Computed values

Task: estimate the transition-state theory on r²SCAN+rVV10 result for the reaction O-SnMe3* + H2O → O-SnMe2(OH)* + CH4 (co-reactant's ligand exchange; following O-H* + SnMe4 → O-SnMe3* + CH4; the grafted Sn is bonded to one O of the surface) on α-cristobalite SiO2(101) with 4.9 single silanols per nm² (1.63 nm² cell) (remark: this method missed its lab check on barriers).
Answer: log10 of the rate constant (s⁻¹) for reaction from the adsorbed state at 300 °C 0.7 and log10 of the rate constant (s⁻¹) for reaction from the adsorbed state at 400 °C 2.6